DFT results

At the r²SCAN level, TiP4O12 (C2/c) shows a Ti 3d electron count per atom (filled states) of 1.9, an occupied Ti 3d band centre relative to the VBM of -4.31 eV, a P 3p electron count per atom (filled states) of 1.1, an occupied P 3p band centre relative to the VBM of -6.02 eV, an O 2p electron count per atom (filled states) of 5.0 and an occupied O 2p band centre relative to the VBM of -3.26 eV.
At the r²SCAN level, ordered Sr1.5Ca1.5Ru2O7 (P1) shows a Sr 4d partial density of states at the Fermi level per eV per Sr atom of 0.019, a Ca 3d partial density of states at the Fermi level per eV per Ca atom of 0.023, a Ru 4d partial density of states at the Fermi level per eV per Ru atom of 0.77 and an O 2p partial density of states at the Fermi level per eV per O atom of 0.096.
According to r²SCAN, Pd12Au3Sn (P4/mmm) has an interband ε_2 at 3 eV of 10 and an interband ε_2 at 5 eV of 5.1.
According to r2SCAN+rVV10, C15H10Cl3NO2 (P-1) has an E_f of -0.17 eV/atom.